Calculated properties

- CoN₂Y₂ [I4/mmm, tetragonal]: PBEsol E_f -1.3 eV atom⁻¹